First-principles data

Task: estimate the PBEsol result for Ta2Nb2MoP5 (P-6m2) (-2.25% uniaxial strain along [11-20], other dimensions held).
Answer: calculated band-gap energy 0.00 eV

Q: What does r²SCAN+D3(BJ) give for Sn2VSSe5 (P3m1)?
A: The calculated band-gap energy is 0.00 eV.

Task: estimate the HSE06 result for K5H4F (R-3m).
Answer: calculated band-gap energy 4.54 eV

Task: estimate the DD-RSH-CAM result for Li2CdSTe (P3m1) (+4.5% biaxial strain in the (0001) plane, other dimensions held).
Answer: calculated band-gap energy 2.60 eV